Simulation summary

With GGA-PBE, we obtain for NaHI$_{2}$ (R$\bar{3}$m, rhombohedral) a crystal density of 3.08 g/cc, a decomposition energy ΔE$_{d}$ (compound minus competing phases) of 29 meV per atom and a cohesive energy E$_{c}$ of 2.11 eV atom⁻¹. Calculations on K$_{3}$SbSe$_{3}$ (P2$_{1}$3, cubic) with r²SCAN+rVV10 yield a crystal density of 3.45 g/cc, a decomposition energy ΔE$_{d}$ (compound minus competing phases) of -93 meV per atom and a cohesive energy E$_{c}$ of 3.08 eV atom⁻¹. With r²SCAN+U, we obtain for AgNiF3 (P-31m) a crystal density of 5.27 g/cc and a decomposition energy ΔE$_{d}$ (compound minus competing phases) of 116 meV per atom. With r²SCAN, we obtain for Th(SO4)2 (I-4m2) a crystal density of 4.74 g/cc and a cohesive energy E$_{c}$ of 5.36 eV atom⁻¹. As measured, Th(SO4)2 (phase not stated) has a density of 4.225 g/cm³ (290 K). With r²SCAN, we obtain for Tl$_{2}$CdPdCl$_{6}$ (I4/mmm, tetragonal) a crystal density of 5.13 g/cc, a decomposition energy ΔE$_{d}$ (compound minus competing phases) of 73 meV per atom and a cohesive energy E$_{c}$ of 2.76 eV atom⁻¹. With r²SCAN, we obtain for NaMn$_{2}$N$_{2}$ (I4/mmm, tetragonal) a crystal density of 3.93 g/cc, a decomposition energy ΔE$_{d}$ (compound minus competing phases) of 138 meV per atom, a cohesive energy E$_{c}$ of 3.77 eV atom⁻¹ and an electronic density of states at the Fermi level N(E$_{F}$) of 0.63 per eV per atom. With r²SCAN+rVV10, we obtain for CsAlCl4 (I4/mcm) a crystal density of 2.49 g/cc, a decomposition energy ΔE$_{d}$ (compound minus competing phases) of 55 meV per atom and a cohesive energy E$_{c}$ of 3.72 eV atom⁻¹. With r²SCAN+U, we obtain for CoF$_{3}$ (Pnma, orthorhombic) a crystal density of 3.91 g/cc. When CoF3 (hexagonal, R-3c) is measured, the density is 3.88 g/cm³. Calculations on Rb$_{8}$Pd$_{3}$Au$_{2}$O$_{6}$ (Pmmm, orthorhombic) with r²SCAN yield a crystal density of 4.87 g/cc, a decomposition energy ΔE$_{d}$ (compound minus competing phases) of 147 meV per atom, a cohesive energy E$_{c}$ of 3.07 eV atom⁻¹ and an electronic density of states at the Fermi level N(E$_{F}$) of 0.17 per eV per atom. With r²SCAN+U, we obtain for Mn$_{2}$O$_{3}$ (Pbcn, orthorhombic) a crystal density of 5.22 g/cc. As measured, Mn2O3 (phase not stated) has a density of 4.9 g/cm³. Calculations on Y$_{2}$SnC$_{6}$ (P$\bar{3}$m1, trigonal) with r²SCAN+rVV10 yield a crystal density of 4.79 g/cc, a cohesive energy E$_{c}$ of 6.76 eV atom⁻¹ and an electronic density of states at the Fermi level N(E$_{F}$) of 0.159 per eV per atom. With r²SCAN, we obtain for Ni3Sb2S2 (R-3c) a crystal density of 6.66 g/cc, a decomposition energy ΔE$_{d}$ (compound minus competing phases) of 71 meV per atom, a cohesive energy E$_{c}$ of 3.85 eV atom⁻¹ and an electronic density of states at the Fermi level N(E$_{F}$) of 0.37 per eV per atom. With r²SCAN+U+rVV10, we obtain for MnTcOBr4 (P2/m) a crystal density of 4.81 g/cc, a decomposition energy ΔE$_{d}$ (compound minus competing phases) of 64 meV per atom and an electronic density of states at the Fermi level N(E$_{F}$) of 0.18 per eV per atom. With r²SCAN+U, we obtain for Mn$_{2}$Fe$_{3}$VO$_{8}$ (C2/m, monoclinic) a crystal density of 3.73 g/cc. With GGA-PBE, we obtain for CdSnAs$_{2}$ (Pmc2$_{1}$, orthorhombic) a crystal density of 5.38 g/cc, a decomposition energy ΔE$_{d}$ (compound minus competing phases) of 19 meV per atom, a cohesive energy E$_{c}$ of 2.58 eV atom⁻¹ and an electronic density of states at the Fermi level N(E$_{F}$) of 0.013 per eV per atom. Measurements on CdSnAs2 (chalcopyrite, I-42d) find a density of 5.72 g/cm³. Calculations on CsCo$_{2}$As$_{2}$ (I4/mmm, tetragonal) with r²SCAN+rVV10 yield a crystal density of 6.34 g/cc, a decomposition energy ΔE$_{d}$ (compound minus competing phases) of -44 meV per atom, a cohesive energy E$_{c}$ of 3.76 eV atom⁻¹ and an electronic density of states at the Fermi level N(E$_{F}$) of 0.33 per eV per atom.